{"formula": "tetragonal K₂BaGa₄Si₈Te₂₄", "sg": "P422, #89", "xc": "r2SCAN+rVV10", "shear modulus [GPa]": 9, "Young's modulus [GPa]": 23}
{"formula": "monoclinic YNbO₄ (yttrium niobate)", "sg": "P2/c, #13", "xc": "DFT-r2SCAN", "shear modulus [GPa]": 70, "Young's modulus [GPa]": 183}
{"formula": "NaYPt6Au2B2", "sg": "P6/mmm", "case": "(0001) surface", "xc": "DFT-r2SCAN", "surface energy [J/m2]": 1.23}
{"formula": "rhombohedral Sb₄TeSe₅", "sg": "R-3m, #166", "xc": "r2SCAN+rVV10", "volume [Å³/atom]": 28.1}
{"formula": "cubic Mn₅O₈", "sg": "P4₃32, #212", "xc": "r2SCAN+U", "shear modulus [GPa]": 42, "Young's modulus [GPa]": 116}
{"formula": "tetragonal TaVO₄", "sg": "I4₁md, #109", "xc": "DFT-HSE06", "calculated band gap [eV]": 2.75}
{"formula": "orthorhombic Zr₄BN(100) surface", "sg": "Cmmm, #65", "xc": "DFT-r2SCAN", "surface energy [J/m2]": 1.91}
{"formula": "CsY3Ru8Ge4Si2As2", "sg": "P4/mmm", "xc": "DFT-r2SCAN", "energy of formation [eV/atom]": -0.72}
{"formula": "tetragonal NbVO₅(001) surface", "sg": "P4/n, #85", "xc": "HSE06, as a correction to r2SCAN", "ionisation energy by HSE06 [eV]": 9.76, "electron affinity by HSE06 [eV]": 6.54}
{"formula": "trigonal RbGd₂CuO₄", "sg": "P-3m1, #164", "xc": "r2SCAN+U+rVV10", "density [g/cm³]": 6.57}
{"formula": "tetragonal MgCuGaSn₃As₆(001) surface", "sg": "P-42m, #111", "xc": "DFT-r2SCAN", "adsorption energy of whole H2O in r2SCAN [eV]": -0.47}
{"formula": "monoclinic Ca₃Mg₅F₁₆(411) surface", "sg": "P2/c, #13", "xc": "r2SCAN+rVV10", "ionization energy [eV]": 8.28}